{"formula": "CrRu3", "sg": "Pm-3m", "xc": "PBEsol", "bulk modulus [GPa]": 325}
{"formula": "NiFe7", "sg": "Pmmm, No. 47", "xc": "HSE06", "formation energy [eV/atom]": -0.09}